First-principles data

We ran PBEsol, quasi-harmonic to first order on LaCuO₂ [P6₃/mmc] and found that its α_L (directional mean, 300 K, PBEsol) is 3.0 10⁻⁶/K, its linear thermal expansivity α averaged from 300 K to 1000 K using the PBEsol functional is 4.0 10⁻⁶/K, its PBEsol Grüneisen parameter γ at 300 K is 0.50 and its PBEsol thermal pressure coefficient at 300 K is 0.98 MPa/K.
When ScSbO₄ [I4̄m2] is calculated with PBEsol, quasi-harmonic to first order, the α_L (directional mean, 300 K, PBEsol) is 2.6 10⁻⁶/K, the linear thermal expansivity α averaged from 300 K to 1000 K using the PBEsol functional is 4.0 10⁻⁶/K, the PBEsol Grüneisen parameter γ at 300 K is 0.51 and the PBEsol thermal pressure coefficient at 300 K is 1.17 MPa/K.
When Ti₂NiB₂ [Cmmm] is calculated with PBEsol, quasi-harmonic to first order, the α_L (directional mean, 300 K, PBEsol) is 6.9 10⁻⁶/K, the linear thermal expansivity α averaged from 300 K to 1000 K using the PBEsol functional is 8.4 10⁻⁶/K, the PBEsol Grüneisen parameter γ at 300 K is 1.46 and the PBEsol thermal pressure coefficient at 300 K is 4.41 MPa/K.